Calculations on the (001) surface of CaRh₂Si₂ (calcium rhodium silicide) (I4/mmm, No. 139) with GGA-PBEsol yield a surface energy of 1.37 J/m².
Calculations on intermetallic CaPb₅(113) (P4/mmm, No. 123) with r²SCAN yield a surface energy of 0.39 J/m².
Calculations on half-Heusler YNiBi(210) (ISPIN = 1) with r²SCAN yield a surface energy of 1.28 J/m².
With r²SCAN, we obtain for the (132) surface of Cd2ZnO3 (Imm2) a surface energy of 0.95 J/m².
Calculations on the (01-15) surface of CrB₂ (chromium boride) (R-3m, No. 166) with r²SCAN yield a surface energy of 2.67 J/m².
With r²SCAN, we obtain for intermetallic Mg₂Ga₄Al(101) (I4/mmm, No. 139) a surface energy of 0.80 J/m².
Calculations on the (011) surface of Ca₂Sc₄O₇ (calcium scandium oxide) (P-1, No. 2) with r²SCAN yield a surface energy of 0.97 J/m².
With r²SCAN, we obtain for the (001) surface of FeNi2BeB2 (Fmm2) a surface energy of 2.32 J/m².
With r²SCAN, we obtain for D022 TaAl₃(101) a surface energy of 2.04 J/m².
With r²SCAN+rVV10, we obtain for the (110) surface of Cs2TiTe3 (Cmcm) (remark: perhaps lowered by a distortion) a surface energy of 0.27 J/m².
Calculations on the (001) surface of CaTm5MgS8 (Immm) with r²SCAN yield a surface energy of 0.66 J/m².
With r²SCAN+rVV10, we obtain for the (11-20) surface of KMoF₇ (potassium molybdenum fluoride) (R3, No. 146) a surface energy of 0.21 J/m².
Calculations on the (01-18) surface of Ca3GeSe4 (R-3m) with r²SCAN+rVV10 yield a surface energy of 0.50 J/m².
Calculations on the (110) surface of CuAuAs2Te2 (Cc) with r²SCAN yield a surface energy of 0.23 J/m².
Calculations on CuGaSi₂P₄(102) (I-4, No. 82) with r²SCAN (remark: may be polar) yield a surface energy of 1.05 J/m².
With r²SCAN, we obtain for Mg₄SiAs(111) (Cmmm, No. 65) (remark: perhaps lowered by a distortion) a surface energy of 0.43 J/m².
Calculations on the (110) surface of Na2GaAlSn4 (P21) with r²SCAN (remark: may be polar) yield a surface energy of 0.65 J/m².
Calculations on the (101) surface of YReB₂ (yttrium rhenium boride) (Pnma, No. 62) with r²SCAN yield a surface energy of 2.27 J/m².
Calculations on CdGa₂GeAs₄(120) (Pmn2₁, No. 31) with r²SCAN+rVV10 yield a surface energy of 0.69 J/m².
With r²SCAN, we obtain for the (01-12) surface of Ti3Nb2C3N2 (R3m) a surface energy of 2.36 J/m².
With GGA-PBEsol, we obtain for intermetallic Ti₂WRe(100) (Fm-3m, No. 225) a surface energy of 2.81 J/m².
Calculations on the (01-18) surface of Li2Sn2Te3 (R-3m) with r²SCAN+rVV10 yield a surface energy of 0.35 J/m².
With r²SCAN+rVV10, we obtain for NiPt₃Ge₄Te₄(21-31) (R3, No. 146) (ISPIN = 1) a surface energy of 1.13 J/m².
Calculations on the (01-14) surface of TiNb₂C₃ (titanium niobium carbide) (P-3m1, No. 164) with r²SCAN yield a surface energy of 1.59 J/m².
With r²SCAN+U, we obtain for Ba₂Sr₂HgMn₂O₉(11-20) (P321, No. 150) a surface energy of 0.77 J/m².
Calculations on the (0001) surface of CrN₂ (chromium nitride) (P6₃/mmc, No. 194) (ISPIN = 1) with r²SCAN yield a surface energy of 3.23 J/m².
With r²SCAN, we obtain for the (105) surface of SrRh2Si2 (I4/mmm) a surface energy of 1.28 J/m².
Calculations on the (11-1) surface of Pb7Bi4Se13 (C2/m) with r²SCAN+rVV10 yield a surface energy of 0.47 J/m².
Calculations on the (0001) surface of Ni₂Mn₂Cr₂O₉ (nickel manganese chromium oxide) (P-3c1, No. 165) with r²SCAN+U (remark: may be polar) yield a surface energy of 1.69 J/m².
With r²SCAN, we obtain for the (100) surface of HfZrCu (C2/m) a surface energy of 1.82 J/m².
With r²SCAN, we obtain for the (11-21) surface of MoSi (molybdenum silicide) (P-6m2, No. 187) a surface energy of 2.30 J/m².
Calculations on the (110) surface of LiTl₂GaF₆ (lithium thallium gallium fluoride) (Fm-3m, No. 225) with r²SCAN yield a surface energy of 0.29 J/m².